Simulation summary

Compound & Symmetry & Case & Functional & Remark & Result \\
\hline
amorphous In-Ga-Zn oxide (In:Ga:Zn = 3:1:1) & - & O atom (bonded to 1 In and 2 Ga at 1.86 to 2.05 Å), defect-free, quenched sample 7 & DFT (r2SCAN) & such values missed their lab check; a learned potential made the glass & ¹⁷O C_Q 6.06 MHz; quadrupolar asymmetry parameter η$_{Q}$ 0.47 \\
ferroelectric orthorhombic HfO$_{2}$ & - & (O$_{\mathrm{i}}$ + Si$_{\mathrm{Hf}}$) complex, charge +1, C1 symmetry, atom: the defect's O, with 1 O, 1 Si and 1 Hf as neighbours & DFT (r2SCAN) & - & Einstein frequency along the stiffest axis (all other atoms fixed) 821 1/cm; Einstein wavenumber along the intermediate principal axis (all other atoms fixed) 464 1/cm; lowest principal Einstein frequency of the atom with the rest of the lattice held fixed 328 1/cm \\
dissociation of adsorbed CH$_{2}$CNH into adsorbed CHCNH and H on Pt(111) & - & - & harmonic transition-state theory on optB88-vdW//rev-vdW-DF2 & the same calculation in rev-vdW-DF2 missed its lab check on barriers & log10 k$_{f}$(200 °C) in s⁻¹ 6.4; log10 k$_{f}$(300 °C) in s⁻¹ 7.7; log10 k$_{f}$(400 °C) in s⁻¹ 8.6; log10(k$_{rev}$/s⁻¹) at 300 °C, per site at unit coverages 6.2; log10 of the reaction probability per gas-surface collision at 300 °C 0.0 \\
GaP & F-43m & Si on P's site at the Ga core of the Lomer edge dislocation, Burgers vector 1/2⟨110⟩, line along ⟨110⟩, glide plane (001), core structure: 5/7 ring, one defect per 15.4 Å of line & DFT (r2SCAN) & the crystal between the cell's cores is strongly sheared & d$_{min}$(Si–X) in bulk, X = any neighboring atom, charge state -1 2.35 Å; net charge on the silicon atom from Löwdin population analysis, for the bulk defect with total charge -1 -0.08 e \\
bare bixbyite In$_{2}$O$_{3}$(111) surface & - & reaction InCl3(THF)* + THF(g) → InCl3(THF)2* at a top In atom (originally bonded to 5 O), periodic surface cell, 1.78 nm² in area & HSE06-D3(BJ)//r²SCAN+rVV10 & not checked against measurements; a state may be metastable & reaction energy of the ligand's uptake -0.78 eV \\
gas-phase ion-pair formation e⁻ + Hf(NMe2)3(SMe) → Hf(NMe2)3⁺ + SMe⁻ + e⁻ & - & - & PBE0-D3(BJ)//ωB97X-D3(BJ) & not checked against measurements & thermodynamic energy threshold E$_{thr}$ at 0 K 7.56 eV \\
Si-Cl bond cleavage in Si(SiH$_{3}$)$_{3}$-Cl (cluster model of halogen-etched Si) by aqueous HF$_{2}$⁻ & - & 1 further explicit water, etchant at 1 mol/L, associative path & PBE0-D3(BJ)/SMD//B3LYP-D4 & this method missed its lab check; with so few waters the barrier may be far off & Gibbs free energy of activation ΔG‡ at 25 °C for the greatest climb from the reactants or any previously reached minimum 27.2 kJ mol⁻¹; base-10 logarithm of the per-bond Eyring rate in s⁻¹ at 25 °C and an etchant concentration of 1 mol L⁻¹ 8.0 \\
gaseous Sn(C2H5)(CH3)3 & - & - & ωB97X-D3(BJ) & - & μ$_{tot}$ 0.09 D \\
α-quartz SiO$_{2}$(10$\bar{1}$0) with 7.6 vicinal silanols per nm² & - & etch step (*O)2SiF2 + HF(g) → (*O)SiF3 + *OH (HF breaking the Si-O back bond, with a neighbouring group of the surface as the proton's relay; once the site has reacted with 1 HF), simulation box with 1.31 nm² in-plane area & HSE06-D3(BJ)//r²SCAN+rVV10 with a ωB97M-V cluster correction & r2SCAN+rVV10 missed its lab check on barriers & activation energy E$_{a}$ with respect to the adsorbed reactant state 1.33 eV; transition-state energy relative to the separated reactants 0.63 eV; reverse activation energy 1.03 eV \\
initially bare ZrN(100) after substitution of 4.8 N per nm², each by 2 O & - & removal of one surface atom as ZrO2(g), periodic surface cell, 0.84 nm² in area & RPBE//r²SCAN+rVV10 & not checked against measurements; a rebuilt layer, which a real surface needn't reach; an upper bound & minimum removal energy over the sites sampled, any ligands coming from the surface 5.92 eV \\
reaction Ni(CH2CHCH2)2* → Ni(CH2CHCH2)* + CH2CHCH2* on Ni-terminated δ-Ni2Si(100) (axes b < a < c) precovered with 22.9 Ni per nm² & - & slab area 1.05 × 10⁻¹⁴ cm² per cell & harmonic transition-state theory on RPBE//rev-vdW-DF2 & close to its periodic image, so may depend on the cell's size; an adsorbed state may be short-lived; no saddle, as the path falls straight to the products; may be too fast, as any rise to the separated fragments isn't counted & log10 k$_{f}$(200 °C) in s⁻¹ 10.5; log10 k$_{f}$(300 °C) in s⁻¹ 10.9; log10 k$_{f}$(400 °C) in s⁻¹ 11.1 \\
HfZrO4 & Pc & Ga on Hf's site next to W on Hf's site, polar orthorhombic phase, Hf and Zr in alternate (001) planes, charge -1, spin 1, about C1 symmetry, nucleus: O with 1 Ga at 2.07 Å, 1 W at 2.17 Å and 2 Zr at 2.17 to 2.31 Å, 2.17 Å from the atom with the most spin & DD-PBE0 on HSE06 geometries & - & isotropic hyperfine parameter a for ¹⁷O -1.25 MHz; uniaxial hyperfine constant b of the oxygen-17 nucleus (A∥ = a + 2b) -2.36 MHz; ¹⁷O quadrupolar coupling constant C$_{Q}$ -1.95 MHz; Voronoi spin population of the atom 0.045 electrons \\